First-principles data

Q: What does r2SCAN give for C1 Dy8 P6 (100) in Fm-3m?
A: The surface energy is 0.84 J/m2.

Task: estimate the HSE06 result for Ga1 O6 Ta1 Ti1 in P42nm.
Answer: V/N 10.6 A^3/atom

Task: estimate the r2SCAN result for Mg6Ti3C2O7 in P-3m1.
Answer: ω_p,mid/ω_p,max (principal values) 1, solar absorptance of a flat surface 68 %, daylight transmittance at a film thickness of 200 nm 3 %, plasmonic figure of merit −ε′/ε″ at 555 nm 0.00, reflectance R at λ = 555 nm 15 % and reflectance contrast between polarisations at 555 nm 15 points

Task: estimate the r2SCAN result for Hf2Zr3Pt3 in P63/mcm.
Answer: density 12.79 g/cm3, E_compound − E_competing phases 24 meV per atom, energy of cohesion 6.76 eV/atom and total DOS at the Fermi energy 0.82 per eV per atom

Task: estimate the HSE06 result for 1T-PtS2 in P-3m1.
Answer: n-type Fermi surface complexity factor N_v*K* from HSE06 6.3, HSE06 conduction-band effective mass in the light-mass direction 0.36 mₑ, HSE06 electron effective mass along the heaviest direction 0.44 mₑ, smallest HSE06 direct gap between the first and second conduction bands near the band edge 0.22 eV, assured N_v*K* for electrons (HSE06) 6.2 and assured m*_DOS,e (HSE06) 1.27 mₑ

Q: What does HSE06 give for Pb2ZrTiO6 in I4mm?
A: The V/N is 13.6 A^3/atom.

Q: What does r2SCAN give for Ag2 Au3 Ga1 in C2/c?
A: The density is 13.98 g/cm3, the E_compound − E_competing phases is 22 meV per atom, the energy of cohesion is 3.24 eV/atom and the total DOS at the Fermi energy is 0.28 per eV per atom.

Q: What does r2SCAN give for B4 Mg1 N4 Ti5 in R-3m?
A: The V/N is 9.2 A^3/atom.

Task: estimate the r²SCAN+rVV10 result for CuPdBrCl3 in Pbam.
Answer: density 4.25 g/cm3, E_compound − E_competing phases 36 meV per atom and energy of cohesion 2.98 eV/atom

Task: estimate the Meep, on r²SCAN result for rocksalt ScAs.
Answer: ER of the wire-grid polarizer (WGP) at 365 nm 30.0 dB and wire grid polarizer transmission (365 nm) 65 %

Task: estimate the r2SCAN result for Ru2 Tm1 in P63/mmc (no spin).
Answer: compression modulus 190 GPa

Task: estimate the HSE06 result for Ba3 Ge1 O4 in Pmn21.
Answer: calculated bandgap 3.50 eV

Task: estimate the r²SCAN+U result for Ba1 O12 Si4 V2 in C2/m (remark: the magnetic order is undecided).
Answer: total magnetic moment per atom 0.00 μB/atom

Task: estimate the r2SCAN result for As3 Li5 Mg1 Zn1 in P63mc.
Answer: density 3.32 g/cm3, E_compound − E_competing phases 19 meV per atom and energy of cohesion 2.73 eV/atom

Q: What does r²SCAN+rVV10 give for Cs2 Mg1 Sn1 Te4 (110) in I-42m (remark: may be polar)?
A: The surface energy is 0.68 J/m2.

Task: estimate the r2SCAN result for CsNiTe in Pnma (remark: the magnetic order is undecided).
Answer: maximum local magnetic moment 0.54 μ_B, volume magnetization μ_0M 0.00 T, Fermi-level spin polarization magnitude 0.00 % and E(lowest non-FM order) − E(FM) 0.0 meV per magnetic atom